{"formula": "CsRbSnBr₆", "sg": "F4̄3m, no. 216", "xc": "GGA-PBEsol", "density [g/cm³]": 4.405, "mean distance to the nearest neighbour [Å]": 2.880, "lattice constant a [Å]": 10.72, "mean distance from Br to its nearest neighbour [Å]": 2.620}
{"formula": "LaLuSi₂O₇", "sg": "C2, no. 5", "xc": "GGA-PBE", "computed widest gap near the Fermi level [eV]": 4.802, "computed gap between filled and empty levels [eV]": 4.802}
{"formula": "(112̄0) MgZnO₂ surface", "sg": "R3̄m, no. 166", "case": "t_film = 4.5 Å", "xc": "SevenNet-l3i5+D3(BJ) (machine-learned potential)", "surface energy [J/m²]": 2.22}
{"formula": "Ag (elemental silver)", "sg": "C2/m, no. 12", "xc": "r²SCAN", "density of states within about 0.4 eV of the Fermi level [states/eV per atom]": 0.264}
{"formula": "W₂MoS₃Se₃", "case": "2D slab", "xc": "GGA-PBEsol", "remark": "doubtful", "ionization potential [eV]": 5.36}
{"formula": "RbCd4As3", "sg": "R-3m", "xc": "GGA-PBE", "density of states within about 0.4 eV of the Fermi level [states/eV per atom]": 0.076}
{"formula": "Ru2FeSn", "sg": "Fm-3m", "case": "(110) surface, 8.7 Å film", "xc": "r²SCAN", "remark": "doubtful", "work function [eV]": 4.48}
{"formula": "BiSbSeTe₂", "sg": "R3m, no. 160", "case": "2D slab, 3 layers thick", "xc": "GGA-PBE", "remark": "doubtful", "ionization potential [eV]": 4.92}